HfOS (space group P213) (+0.75% biaxial strain in the (001) plane) was studied in PET-MAD-S 1.6+D3(BJ) (machine-learned potential), where its energy relative to the unstrained cell equals 1.323 meV/atom and its mean in-plane stress, positive in tension equals 1.877 GPa.
A nanosheet of GeAsSe (+2% biaxial strain in its plane) was studied in PET-MAD-S 1.6+D3(BJ) (machine-learned potential), where its energy relative to the unstrained cell equals 5.680 meV/atom and its mean in-plane stress, positive in tension equals 1.024 N/m.
zinc-blende InAs (space group F-43m) (+0.75% uniaxial strain along [111]) was studied in PET-OMat-S (machine-learned potential), where its energy relative to the unstrained cell equals 0.411 meV/atom and its uniaxial stress, positive in tension equals 0.613 GPa.
CoNi4Si10 (space group I4/mmm, tetragonal) (+1% biaxial strain in the (001) plane) was studied in PET-OMat-S (machine-learned potential), where its energy relative to the unstrained cell equals 1.189 meV/atom and its mean in-plane stress, positive in tension equals 1.462 GPa.
Within GGA-PBEsol, ordered Al0.25Ga0.75P (space group P-43m, cubic) (-3% biaxial strain in the (001) plane) is found to have an energy relative to the unstrained cell of 16.92 meV/atom and a mean in-plane stress, positive in tension of -4.533 GPa.
Within MACE-MPA-0 (machine-learned potential), Co3PdGeSi3 (space group R3, rhombohedral) (-3.6% uniaxial strain along [0001], other dimensions held) is found to have an energy relative to the unstrained cell of 18.31 meV/atom and a uniaxial stress, positive in tension of -14.57 GPa.
Within GGA-PBE, ordered Ge0.75Si0.25 (space group P3m1, trigonal) (-2.4% uniaxial strain along [1-100]) is found to have an energy relative to the unstrained cell of 5.364 meV/atom and a uniaxial stress, positive in tension of -3.092 GPa.
ordered Ba0.5Sr0.25Ca0.25TiO3 (space group I4/mmm, tetragonal) (+2% biaxial strain in the (110) plane, other dimensions held) was studied in rigid-ion Morse (force field), where its energy relative to the unstrained cell equals 10.46 meV/atom and its mean in-plane stress, positive in tension equals 6.472 GPa.
Within MACE-MPA-0 (machine-learned potential), CsRbHfF6 (space group P3m1) (+3% uniaxial strain along [11-20], other dimensions held) is found to have an energy relative to the unstrained cell of 1.603 meV/atom and a uniaxial stress, positive in tension of 0.809 GPa.
MoCo2 (space group Fd-3m, cubic) (+1.5% uniaxial strain along [001]) was studied in DFT-LDA (remark: doubtful), where its energy relative to the unstrained cell equals 2.500 meV/atom and its uniaxial stress, positive in tension equals 4.778 GPa.
A nanosheet of MoSe2 (+0.75% biaxial strain in its plane) was studied in PET-OMat-S+D3(BJ) (machine-learned potential), where its energy relative to the unstrained cell equals 1.442 meV/atom and its mean in-plane stress, positive in tension equals 0.979 N/m.
Mo4IrPt3 (space group Pmm2, orthorhombic) (-1.5% biaxial strain in the (001) plane) was studied in DFT-LDA (remark: doubtful), where its energy relative to the unstrained cell equals 14.28 meV/atom.
SnSi5C3Ge3 (space group P3m1, trigonal) (+1% uniaxial strain along [0001]) was studied in PET-MAD-S 1.6 (machine-learned potential), where its energy relative to the unstrained cell equals 1.177 meV/atom and its uniaxial stress, positive in tension equals 2.321 GPa.
Sn2PbSi (space group Pmm2) (+1.5% biaxial strain in the (001) plane) was studied in DFT-LDA, where its energy relative to the unstrained cell equals 3.365 meV/atom and its mean in-plane stress, positive in tension equals 1.155 GPa.
Within PET-OMAD-S (machine-learned potential), brookite TiO2 (-1% uniaxial strain along [001]) is found to have an energy relative to the unstrained cell of 0.637 meV/atom and a uniaxial stress, positive in tension of -1.933 GPa.
hexagonal close-packed Al (-0.5% biaxial strain in the (0001) plane) was studied in EAM (force field), where its energy relative to the unstrained cell equals 0.393 meV/atom and its mean in-plane stress, positive in tension equals -0.746 GPa.